First-principles data

ZrPdGe [Pnma], (101) facet
functional: r2SCAN+rVV10
surface energy σ: 2.23 J m⁻²

CuAl7As8 [F-43m], (331) facet
functional: DFT (r2SCAN)
surface energy σ: 0.88 J m⁻²

ScTiPt2 [Fm-3m], (331) facet
functional: r2SCAN+rVV10
surface energy σ: 1.62 J m⁻²

Au5Sn [P-62m], (0001) facet
functional: DFT (r2SCAN)
surface energy σ: 0.63 J m⁻²

Sr2Ir3Ge [R-3m], (0001) facet, alternative termination
functional: DFT (r2SCAN)
surface energy σ: 0.78 J m⁻²

β-CdUO4, (100) facet
functional: r2SCAN+rVV10
surface energy σ: 0.59 J m⁻²

La5Tl3 [I4/mcm], (101) surface
functional: DFT (PBE)
surface energy σ: 0.72 J m⁻²

α-Dy2S3, (100) facet
functional: DFT (r2SCAN)
surface energy σ: 0.69 J m⁻²

YPd2Ga [Pnma], (101) facet
functional: DFT (r2SCAN)
surface energy σ: 1.28 J m⁻²

CaThBi4 [Cmcm], (010) facet
functional: r2SCAN+rVV10
surface energy σ: 0.63 J m⁻²

rock-salt ThC [Fm-3m], (100) surface
functional: DFT (r2SCAN)
surface energy σ: 0.88 J m⁻²

Na2Th4P5 [P-3m1], (0001) facet
functional: r2SCAN+rVV10
surface energy σ: 0.31 J m⁻²

NiPtGe [Pnma], (101) facet, ISPIN = 1
functional: DFT (r2SCAN)
surface energy σ: 1.43 J m⁻²

antiperovskite Ni3ZnC, (310) facet, ISPIN = 1
functional: r2SCAN+rVV10
surface energy σ: 2.26 J m⁻²

AcRhGe [Pnma], (201) facet
functional: DFT (r2SCAN)
surface energy σ: 0.90 J m⁻²

CsInHf2O6 [P-1], (001) facet
functional: r2SCAN+rVV10
surface energy σ: 0.39 J m⁻²

NdCuSi [P63/mmc], (10-13) facet
functional: DFT (r2SCAN)
surface energy σ: 1.38 J m⁻²

pyrochlore Sm2Ti2O7, (111) facet
functional: DFT (r2SCAN)
remark: may be polar
surface energy σ: 1.37 J m⁻²

Zr9Ni11 [I4/m], (101) surface, no spin
functional: DFT (r2SCAN)
surface energy σ: 1.76 J m⁻²

La2ThSi2 [P4/mbm], (100) facet
functional: r2SCAN+rVV10
surface energy σ: 1.28 J m⁻²

Ac3Mg3Ni2Ag [P-62m], (10-10) surface, no spin
functional: DFT (r2SCAN)
surface energy σ: 0.81 J m⁻²

θ-TaN [P-6m2], (21-30) facet
functional: r2SCAN+rVV10
surface energy σ: 3.78 J m⁻²

Hf2Se [C2/m], (001) facet
functional: r2SCAN+rVV10
surface energy σ: 0.85 J m⁻²

AcIr2B2 [P6222], (10-10) facet
functional: DFT (PBE)
surface energy σ: 1.14 J m⁻²

cubic CsPbF3 [Pm-3m], (210) facet
functional: DFT (r2SCAN)
surface energy σ: 0.14 J m⁻²

CsHf2P3 [P-3m1], (0001) facet
functional: r2SCAN+rVV10
surface energy σ: 0.55 J m⁻²

KAcRh4As4 [P4/mmm], (001) facet
functional: r2SCAN+rVV10
surface energy σ: 0.51 J m⁻²

BaRu3C [Pm-3m], (111) facet
functional: DFT (r2SCAN)
remark: perhaps lowered by a distortion
surface energy σ: 0.51 J m⁻²

BaAgP [P63/mmc], (0001) facet
functional: DFT (r2SCAN)
surface energy σ: 0.85 J m⁻²

BaCuP [P63/mmc], (10-11) facet
functional: DFT (r2SCAN)
surface energy σ: 0.85 J m⁻²

Th2CN [R-3m], (10-14) facet
functional: DFT (r2SCAN)
surface energy σ: 0.98 J m⁻²

KPtH [I4/mmm], (211) surface
functional: r2SCAN+rVV10
remark: perhaps lowered by a distortion
surface energy σ: 0.22 J m⁻²